DFT results

| Compound | Space group | System | Theory | Average nearest-neighbor outward relaxation at the defect site [angstrom] | Maximum atomic displacement in the host lattice [angstrom] |
|---|---|---|---|---|---|
| cotunnite (PbCl2) | #62 | point defect Va_Pb (q = 0), 24-atom supercell | DFT (PBEsol) | -0.112 | 1.321 |
| MgSnN2 | #160 | point defect Va_N (q = 0) (next to 1 Mg and 3 Sn), 28-atom supercell | r2SCAN meta-GGA | -0.013 | 0.121 |
| YGe2SbTe5 | #156 | point defect Te_Sb (q = 0), 36-atom supercell | rev-vdW-DF2 | 0.098 | 0.222 |
| cubic CaTiO3 | - | point defect Va_Ca (q = 0), 40-atom supercell | DFT (PBEsol) | 0.121 | 0.121 |
| Zr4Co4BiSb3 | #215 | point defect Zr_Co (q = 0), 24-atom supercell | DFT (PBE) | 0.145 | 0.189 |
| NaCu7O4 | #12 | point defect Va_O (q = 0) (4-fold site), 24-atom supercell | DFT (PBEsol) | -0.301 | 0.415 |
| Sn3Si5C4Ge4 | P3m1 | neutral Sn vacancy (next to 3 C), 48-atom cell | r2SCAN meta-GGA | -0.157 | 2.449 |
| GaIn6P7 | R3m | neutral P vacancy (site 1 of 7), 42-atom cell | DFT (PBEsol) | -0.316 | 0.382 |
| LiAg2Cd | Fm-3m | neutral Ag-on-Cd antisite, 32-atom cell | DFT (PBE) | -0.032 | 0.032 |
| Y3SiF5 | #189 | point defect Va_F (q = 0) (3-fold site), 27-atom supercell | DFT (PBEsol) | -0.019 | 0.042 |
| In6P5As | #21 | point defect Va_P (q = 0) (site 2 of 3), 24-atom supercell | r2SCAN meta-GGA | -0.217 | 0.394 |
| VCo2Al | #225 | point defect Va_Co (q = 0), 32-atom supercell | r2SCAN meta-GGA | -0.061 | 0.070 |
| In2Al3P5 | Cm | neutral Al-on-In antisite (site 1 of 2), 30-atom cell | DFT (PBEsol) | -0.135 | 0.148 |
| tungstenite (WS2) | #194 | point defect Va_S (q = 0), biaxially strained by +2% in the (0001) plane, cell of 24 atoms | PBE+D3(BJ) | -0.040 | 0.044 |
| HfGeO4 | #88 | point defect Ge_Hf (q = 0), 24-atom supercell | DFT (PBE) | -0.026 | 0.183 |
| Cs2Rb | #69 | point defect Va_Cs (q = 0), 27-atom supercell | DFT (PBEsol) | -0.065 | 0.153 |
| CdCl2-type NiI2 | #166 | point defect Va_I (q = 0), 24-atom supercell | rev-vdW-DF2 | 0.208 | 0.209 |
| InGaAsSb | #160 | point defect As_Sb (q = 0), 28-atom supercell | DFT (PBE) | -0.133 | 0.136 |
| SiGe3O8 | #5 | point defect Va_O (q = 0) (site 4 of 4), 24-atom supercell | r2SCAN meta-GGA | -0.291 | 0.509 |
| C54 TiSi2 | #70 | point defect Va_Ti (q = 0), 36-atom supercell | DFT (PBEsol) | -0.040 | 0.127 |
| ZrTa7C8 | #139 | point defect Va_Ta (q = 0) (site 2 of 3), 32-atom supercell | DFT (PBEsol) | 0.023 | 0.078 |
| Cu2InAlO4 | #164 | point defect Va_O (q = 0) (next to 3 Al and 1 Cu), 32-atom supercell | DFT (PBE) | -0.097 | 0.460 |
| WMoS3Se | P3m1 | neutral Se vacancy, 24-atom cell | PBE+D3(BJ) | -0.063 | 0.081 |
| Sr3Hg2 | #127 | point defect Va_Sr (q = 0) (4-fold site), 30-atom supercell | DFT (PBE) | 0.189 | 0.219 |